Calculations on the (100) orthorhombic CdHg2Se2Te surface (space group No. 36) (13.2 Å thick film) with LDA (remark: doubtful: it includes the strain energy of another functional's geometry) yield a specific surface energy of 0.24 J/m².